formula; system; functional; remark; result
a-SiC:H with 42 at.% H (modeled as Si₄₀C₄₄H₆₀); reaction Si-C + H2S → Si-SH + H-C of one molecule with one Si-C bond, for one 1.9 Å bond chosen for a low-energy transition state, attacked Si bonded to 4 C, leaving C bonded to 4 Si at 84°, 104° and 136° to that bond; r2SCAN+rVV10; "barely checked against measurements; the glass is a bond-switching model; probably about 0.2 eV too low, to judge by coupled cluster on molecules"; "transition-state energy (relative to the free gas and the empty glass) 1.37 eV; activation barrier (from the molecule's lowest state beside the bond) 1.34 eV"
bond scission in COOH* yielding CO₂* + H* on Si-terminated HfSi(210) (axes chosen so that b < c < a); -; harmonic transition-state theory on optB88-vdW//rev-vdW-DF2; the same calculation in rev-vdW-DF2 missed its lab check on barriers; "log10 of the forward rate constant in s⁻¹ (200 °C) 8.8; log10 of the forward rate constant in s⁻¹ (300 °C) 9.5; log10 of the forward rate constant in s⁻¹ (400 °C) 10.1; log10 of the backward rate constant in s⁻¹ (300 °C, per site at unit coverages) 1.9"
β-Si₃N₄(0001) functionalized with NH₂ at 6.0/nm² and NH at 6.0/nm²; "band of the C-C stretch of CH bonded to two C and Hf (the lower in wavenumber of 2 such; one mode per cell) at the reacting site after the step N-H* + HfCp(NMe2)3 → N-Hf(C5H5)(NMe2)2* + HNMe2, cell area 1.5 nm²"; PBEsol; "not checked against measurements; the product may have lower forms"; infrared intensity (per cell, field normal to the surface) 0.5 km/mol
amorphous mixed oxide of indium, gallium and zinc in the atomic proportions 2:3:1; O atom (bonded to 2 In, 1 Ga and 1 Zn at 1.87 to 2.30 Å), quenched structure 5, no defects; r2SCAN; "such values missed their lab check; a learned potential made the glass"; "quadrupole coupling C_Q of ¹⁷O -2.11 MHz; field-gradient asymmetry η 0.59"